| Compound | Space group | Case | Theory | Remark | E_surf [J/m2] |
|---|---|---|---|---|---|
| (010)-oriented orthorhombic Mg₂GaSbN₄ surface | Pmn2₁ | - | DFT-r2SCAN | - | 1.33 |
| Ti7Si4N13 | R-3m | (0001) surface | DFT-PBEsol | - | 0.03 |
| (001)-oriented monoclinic Cs₂Hg₃SiTe₆ surface | C2/c | - | DFT-r2SCAN | - | 0.15 |
| (131̄)-oriented monoclinic Li₃MgGeP₃ surface | Cc | - | DFT-r2SCAN | may be polar | 0.70 |
| V2S5 | Fdd2 | (110) surface | DFT-r2SCAN | perhaps lowered by a distortion | 0.09 |
| (101̄)-oriented monoclinic MgZnSi₂N₄ surface | P2₁ | - | DFT-r2SCAN | may be polar | 2.40 |
| Ag2CuTaS4 | Pmn21 | (230) surface | r²SCAN+rVV10 | - | 0.38 |
| (111)-oriented tetragonal Na₄Ag₂O surface | P4/nmm | - | DFT-r2SCAN | - | 0.34 |
| (100)-oriented monoclinic TeSe₂ surface | C2 | - | r²SCAN+rVV10 | - | 0.20 |
| (110)-oriented monoclinic Cs₄MgBi₂ surface | P2₁/c | - | DFT-r2SCAN | perhaps lowered by a distortion | 0.18 |
| (110)-oriented alpha-PbO2-type zinc fluoride surface | - | - | DFT-r2SCAN | - | 0.62 |
| (210)-oriented orthorhombic TlAgTe surface | Pnma | - | r²SCAN+rVV10 | perhaps lowered by a distortion | 0.44 |
| KCaAu10 | Pmmm | (120) surface | DFT-r2SCAN | - | 0.78 |
| (0001)-oriented rhombohedral Pd₃In₂S₂ surface | R3̄m | - | DFT-r2SCAN | - | 0.51 |
| (001)-oriented orthorhombic Na₅C₄S₂ surface | Immm | another cut | DFT-r2SCAN | - | 0.32 |
| (120)-oriented orthorhombic CdTiN₂ surface | Pna2₁ | - | DFT-r2SCAN | - | 1.63 |
| B3O2F5 | Cc | (041) surface | DFT-r2SCAN | - | 0.12 |
| (0001)-oriented rhombohedral MgAs₂I₂ surface | R3̄m | - | r²SCAN+rVV10 | - | 0.12 |
| Cu2GeSe3 | Pnma | (010) surface | DFT-r2SCAN | - | 0.17 |
| (109)-oriented tetragonal ZrNb₂SnH₆ surface | I4/mmm | - | DFT-r2SCAN | - | 0.94 |
| (101̄2)-oriented hexagonal HfRhBi surface | P6₃mc | - | r²SCAN+rVV10 | - | 1.02 |
| (011̄5)-oriented rhombohedral Ta₂Ru₄ZnSn surface | R3̄m | - | DFT-r2SCAN | - | 2.61 |
| Zn4In15GaO4N16 | P1 | (1-10) surface | r²SCAN+rVV10 | - | 1.50 |
| ThZr5Ge2O16 | P-42m | (112) surface | DFT-r2SCAN | - | 1.41 |
| triclinic (C₂H₆)(CH₄)(HCl)₂(PBrF₂) | P1 | (211̄)-oriented surface | r²SCAN+rVV10 | - | 0.07 |
| Pt4ZnSi3 | R3 | (2-1-13) surface | DFT-PBEsol | - | 1.16 |
| (110)-oriented cubic RuSeS surface | P2₁3 | - | DFT-r2SCAN | - | 1.42 |
| (101̄4)-oriented rhombohedral Ca₂Hg₉Zn₈ surface | R3̄m | - | DFT-r2SCAN | - | 0.49 |
| (112̄2)-oriented trigonal InAl₂BiSb₂ surface | P3m1 | - | r²SCAN+rVV10 | - | 0.70 |
| (101)-oriented orthorhombic YGe₃ surface | Cmcm | - | DFT (LDA) | - | 1.20 |
| (001)-oriented tetragonal Ba₆Pb₁₀Zr₅O₁₆Se₄S₆ surface | I4/mmm | - | DFT-r2SCAN | - | 0.22 |
| (001)-oriented tetragonal Si₁₆BC₁₄N surface | P4̄2m | - | DFT-r2SCAN | - | 2.46 |